Calculated properties

| crystal | symmetry | system | theory | remark | result |
|---|---|---|---|---|---|
| SrCa2O3 | P-3m1 | (10-10) surface, 12.0 Å film | DFT-HSE06 | - | conduction band minimum below the vacuum level 2.09 eV |
| InAl7P2As6 | R3m | - | DFT-HSE06 | - | calculated largest energy gap near the Fermi level 2.044 eV; calculated E_gap (HOMO-LUMO) 2.044 eV |
| HfAuAl | P31m | neutral He interstitial, 27-atom cell, from the pure elements | DFT-r2SCAN | - | formation energy E_f 2.73 eV |
| manganese aluminum boride MAB phase | - | Pd substituting for Al, 1 in 5 | DFT-r2SCAN | doubtful | a-axis lattice constant 2.940 Å; cell parameter along the b axis 11.13 Å; c-axis length 3.009 Å; mean dopant–neighbour distance over the 2 closest atoms 2.234 Å; relative change in mean atomic volume 10.54 % |
| ScHfPd4Si2 | Amm2 | In substituting for Si (next to 6 Pd and 3 Sc), 1 in 8 | DFT-r2SCAN | - | substitution energy 1.07 eV |
| Ta4Rh5In(110) surface | P4/mmm | 8.1 Å film | DFT-PBEsol | - | specific surface energy 2.55 J/m² |
| YBiO4(001) surface | P2/c | 5.4 Å film | DFT-r2SCAN | - | conduction band minimum below the vacuum level 5.59 eV |
| WRu2Zn | P4/mmm | - | DFT-PBEsol | - | V/N 13.9 A^3/atom |
| PdAu9Ag2 | P4/mmm | neutral Pd-on-Ag antisite, 24-atom cell, from the pure elements | r²SCAN+SOC | doubtful: it includes the strain energy of another functional's geometry | formation energy E_f -0.19 eV |
| Cd4ZnSTe4 | R3m | - | DFT-PBEsol | - | hole eff. mass (directional harmonic avg.) 0.140 m_0 |
| Ti3PN(110) surface | Cmcm | 12.1 Å film | DFT-r2SCAN | - | electron work function 3.78 eV |
| Ti2TaAlC2 | P-3m1 | Cd substituting for Al, 12.5% Cd | DFT-PBEsol | - | DOS near EF (about ±0.4 eV) 0.349 states/eV per atom |
| trinickel silicide (Ni3Si) | Pm-3m | Pd substituting for Ni, 1 in 24 | DFT-r2SCAN | - | DOS near EF (about ±0.4 eV) 0.596 states/eV per atom |
| SnGe4SSe4(11-20) surface | R3m | 5.9 Å film | HISS | - | conduction band minimum below the vacuum level 4.11 eV |
| K3TaSeTe3 | R3m | neutral Te-on-Ta antisite, 32-atom cell, from the pure elements | DFT-PBEsol | - | formation energy E_f 2.00 eV |
| Zr2VMnGe2 | P-4m2 | - | DFT (LDA) | - | magnetic moment per atom 0.17 μ_B/atom |
| Rh2AgSi | P4/mmm | - | SOGGA11 | - | DOS near EF (about ±0.4 eV) 0.489 states/eV per atom |
| TiMnGaC | P63mc | neutral Mn self-interstitial, 32-atom cell | DFT-r2SCAN | - | DOS near EF (about ±0.4 eV) 0.552 states/eV per atom; degree of spin polarisation around EF 1.48 %; max. atomic spin moment ms 2.664 μ_B |
| TiRh4Al5 | P4/mmm | - | DFT-r2SCAN | - | formation energy per atom -1.02 eV per atom |
| Fe2NiAs(100) surface | I4/mmm | 3.5 Å film | PBEsol+DMFT | - | largest screened d-shell local moment in the paramagnetic phase 2.564 μ_B; maximum short-time (τ = 0) d-shell moment 2.772 μ_B |
| GaAl2As3 | P63mc | Si substituting for As (next to 4 Al), 1 in 24 | DFT-PBEsol | doubtful: the moment doesn't fit the electron count, so bands are partly filled on this k-mesh | net spin magnetisation per cell 0.556 μ_B; max. atomic spin moment ms 0.096 μ_B |
| YFBr2 | Immm | nanosheet, 1 layer | vdW-DF2 | - | ionization potential 7.66 eV |
| BeCdSe2(110) surface | Pmc21 | 13.5 Å film | PBEsol+D3(BJ) | - | ionization potential 5.72 eV |
| Co2Hf3Si4 | C2/m | - | DFT-r2SCAN | - | V/N 14.8 A^3/atom |